Simulation summary

Calculations on NaSnF₂Cl(010) surface (P2₁/m) (thickness t = 9.9 Å) with HSE06 hybrid DFT yield a calculated lowest direct bandgap of 4.842 eV.